DFT results

At the scalar-relativistic r²SCAN level, the Si + Pt system (two neutral atoms in free space) (lowest electronic state obtained, classical binary collision, repulsive part of the potential only, silicon on platinum at rest, incident energy in the lab frame) (remark: not checked against measurements) shows a stopping cross section due to elastic nuclear collisions at 114 eV of 98.1 eV Å², a stopping cross section due to elastic nuclear collisions at 343 eV of 187 eV Å², a stopping cross section due to elastic nuclear collisions at 1144 eV of 329 eV Å² and a stopping cross section due to elastic nuclear collisions at 3432 eV of 501 eV Å².

At the HSE06 level, interstitial N (N_i) in beta-silicon nitride (charge -2, spin 1/2, about C1 symmetry, nucleus: N with 3 Si at 1.76 to 1.83 Å, part of the defect and with the most spin) (remark: this charge is never the stable one) shows a ¹⁴N isotropic hyperfine coupling constant of 18.0 MHz, an axial part b of the ¹⁴N hyperfine interaction (A∥ = a_iso + 2b) of 29.4 MHz, a ¹⁴N NQCC of 2.93 MHz, a ηQ of 0.25, a N↑ − N↓ in the atom's Voronoi cell of 0.520 electrons and a PAW-sphere s spin population of the atom of 0.014 electrons.